{"formula": "Tl2Al2O(PO4)2", "sg": "P-1, #2", "xc": "r2SCAN with spin–orbit coupling", "valence-band spin splitting [meV]": 0.00, "valence-band spin-splitting strength αv [eV Å]": 0.00, "conduction-electron spin splitting [meV]": 0.00, "SOC-induced spin-splitting parameter α (conduction band) [eV Å]": 0.00}
{"formula": "Ni-Rh-Sn compound NiRhSn2", "sg": "P-3m1, #164", "xc": "r²SCAN", "principal EFG component Vzz at the Sn site [×10²¹ V/m²]": 7.97, "tin electric field gradient (EFG) asymmetry parameter": 0.00}
{"formula": "Ba2CuMn(P2O7)2", "sg": "P1", "xc": "r2SCAN+U", "slope of Eg versus pressure [meV/GPa]": -7.1, "calculated slope of Eg versus the natural logarithm of volume [eV]": 0.38, "calculated rate of change of the minimum vertical gap with the natural logarithm of volume [eV]": 0.37, "d ln μ/d ln V of the magnetic moment μ": 0.04, "modulus of hydrostatic compression [GPa]": 53.0}
{"formula": "K2Cr2SnO6 (potassium chromium tin oxide)", "sg": "C2/m, #12", "xc": "r2SCAN+U shifted to the HSE06 gap", "direct optical absorption onset E_onset at 1 μm⁻¹ [eV]": 5.03, "calculated absorption edge offset above Eg [eV]": 0.25, "direct optical absorption onset E_onset at 10 μm⁻¹ [eV]": 5.37, "direct contribution to the absorption coefficient at 589 nm [per μm]": 0.00, "ideal solar cell efficiency for a 0.5 μm thick absorber with direct absorption only [%]": 0.0}
{"formula": "Mg-Ga compound Mg3Ga11", "sg": "Immm, #71", "xc": "r²SCAN", "electronic DOS at the Fermi energy [per eV per atom]": 0.33}
{"formula": "La2YScS6", "sg": "P21/c", "xc": "r2SCAN with spin–orbit coupling", "electronic band gap at the r2SCAN+SOC level [eV]": 2.33}
{"formula": "K2MgNpSe4", "sg": "P2/m", "xc": "r2SCAN+rVV10", "formation enthalpy [eV per atom]": -1.6}
{"formula": "Ba-Sc-Bi compound Ba3ScBi3", "sg": "Cmce, #64", "xc": "r2SCAN+rVV10", "barium 5p occupation number per atom": 6.0, "Ba 5p-band center vs. VBM (occupied states) [eV]": -13.63, "scandium 3d occupation number per atom": 1.8, "Sc 3d-band center vs. VBM (occupied states) [eV]": -1.19, "bismuth 6s occupation number per atom": 1.8, "Bi 6s-band center vs. VBM (occupied states) [eV]": -9.70}